Computed values

According to PBEsol on HSE06 geometries, a vacancy of Al in theta-Al2O3 (space group C2/m) (charge +1, spin 1, on the Al site with 4 O at a mean 1.77 Å, about C1 symmetry, nucleus: Al with 6 O at 1.84 to 2.00 Å, 1.89 Å from the atom with the most spin, mean of 2 alike) (remark: the state is in doubt; the isotropic part lacks core polarization) has an isotropic ²⁷Al hyperfine coupling a of -11.7 MHz and an axial ²⁷Al hyperfine coupling b (A∥ = a + 2b) of 0.49 MHz.
According to r2SCAN on HSE06 geometries, a vacancy of N in wurtzite AlN (space group P63mc) (charge 0, spin 1/2, about Cs symmetry, nucleus: Al with 3 N at 1.89 to 1.93 Å, 3.12 Å from the atom with the most spin, mean of 3 alike) (remark: the isotropic part lacks core polarization) has an isotropic ²⁷Al hyperfine coupling a of 167 MHz and an axial ²⁷Al hyperfine coupling b (A∥ = a + 2b) of 14.5 MHz.